DFT results

## amorphous InGaZnO4 quenched at 270 K/ps, In atom (bonded to 5 O; 3.29 Å from the defect) at interstitial H (charge +1; as a hydroxyl; nearest metals Zn at 2.6 Å, Ga at 2.7 Å, In at 2.7 Å, Zn at 2.7 Å and Zn at 2.8 Å)
HSE06 on r²SCAN geometries results
remark: such values missed their lab check, which had only other elements; a learned potential made the glass
QCC C_Q for In-115: -184 MHz